Calculated properties

Formula	Case	Method	Remark	Result
amorphous In-Zn oxide (In:Zn = 2:1)	In atom (neighbours O at 2.06, 2.09, 2.15, 2.15 and 2.30 Å; nearest metal In at 3.38 Å; 4.75 Å from the defect) at an O vacancy (charge +1; the missing O was bonded to 3 In; nearest metals In at 1.5 Å, In at 1.9 Å, In at 3.4 Å, Zn at 3.5 Å and In at 3.5 Å)	HSE06 on r2SCAN geometries	a learned potential made the glass; it may ionize in a larger cell; this form is never the stable one in HSE06	l = 0 component of the spin population in the atom's PAW augmentation sphere 0.005 electrons; atomic p spin population (PAW sphere) 0.002 electrons; n<sub>d</sub>↑ − n<sub>d</sub>↓ in the atom's PAW sphere 0.001 electrons
bond scission in a free SiH<sub>2</sub>(NiPr<sub>2</sub>) molecule to form SiH<sub>2</sub> and NiPr<sub>2</sub>	-	CCSD(T)//ωB97X-D3(BJ)	not checked against measurements	bond cleavage energy at 0 K 2.90 eV
a-InGaZnO<sub>4</sub> (cooling rate 3 K/ps)	O atom (bonded to 1 In, 2 Ga and 1 Zn; 3.60 Å from the defect) at interstitial H (charge -1; as H on metal; nearest metals Zn at 1.7 Å, In at 2.0 Å, Ga at 2.4 Å, Zn at 3.0 Å and Ga at 3.1 Å)	LAK on r2SCAN geometries	such values missed their lab check; a learned potential made the glass; usually not the lowest form at this charge	¹⁷O quadrupole coupling constant (C_Q) 4.15 MHz
the gas-phase dissociation CuCl(SMe2) → Cu(SMe2) + Cl	-	r2SCAN-D4//ωB97X-D3(BJ)	not checked against measurements	bond cleavage energy at 0 K 5.03 eV
zinc blende AlN with Ca on 16.7% of the cation sites and Ta on 8.33% of the cation sites	stress-free, one quasi-random Al36Ca8Ta4N48 cell	r2SCAN+rVV10	-	volume per cation site 23.37 Å³
clean W(110) surface	reaction HfCl4 → HfCl3* + Cl* at a full inhibitor layer of 1-hexyne (bound by BuCCH → C6H9* + ½ H2; 5.4 per nm²), slab cell with a surface area of 1.48 nm²	r2SCAN+rVV10	not checked against measurements; the inhibitors move aside, over an unknown barrier; the top may be a constrained point on the way into the layer	TS energy relative to separated reactants 1.58 eV; E<sub>TS</sub>(inhibited) − E<sub>TS</sub>(uninhibited), each at its best site 4.60 eV
gas-phase dissociative electron attachment e⁻ + CrO2Me2 → Cr(O)Me2⁻ + O	-	CCSD(T)//ωB97X-D3(BJ)	not checked against measurements; a large triples correction	0 K thermochemical threshold energy 4.08 eV
substitutional Mg on the Mo site in freestanding 2H-MoTe<sub>2</sub> monolayer	-	r2SCAN+rVV10	a lower bound, as the guest's own compounds aren't counted; not checked against measurements	E<sub>form</sub> (neutral, Mo-rich, hcp Mg reservoir) 2.03 eV; E<sub>form</sub> (neutral, Te-rich, hcp Mg reservoir) 1.37 eV